Simulation summary

Within r²SCAN, Ga2AlAs3 in Imm2 is found to have a calculated lowest direct bandgap of 1.467 eV.
The (100) surface of O'3-NaNiO2 in C2/m (10.0 Å film) was studied in LDA+U, where its magnetic moment equals 0.2 μB/atom.
The (010) surface of ordered Ta0.5Nb0.5Ga3 in C2/m (9.6 Å film) was studied in PBE, where its density of states within about 0.2 eV of the Fermi energy equals 0.468 states/eV per atom.
Within r²SCAN, ordered Ge0.5Si0.5O2 in P2/c is found to have a lattice parameter along the a axis of 4.201 Å, a lattice constant b of 5.183 Å, a unit-cell edge length c of 4.625 Å, a D_calc of 5.432 g cm⁻³, a mean distance to the closest neighbouring atom of 1.784 Å and a conventional unit cell angle β of 91.25 °.
Within WC, the (0001) surface of Re in P6_3/mmc (11.2 Å film) is found to have a density of states within about 0.2 eV of the Fermi energy of 0.592 states/eV per atom.
Within PBEsol, a thin film exposing the (100) face of ZrGa3 (about 10 Å thick, with Si for the outermost Ga) is found to have a density of states within about 0.2 eV of the Fermi energy of 0.320 states/eV per atom.
Within PBE, the (11-20) surface of AgAlTe2 in R-3m (4.1 Å film) is found to have a surface energy per unit area of 0.0 J m⁻².
The (11-20) surface of InAl2P2As in P3m1 (8.0 Å film) was studied in MACE-MPA-0 (machine-learned potential), where its surface energy per unit area equals 0.6 J m⁻².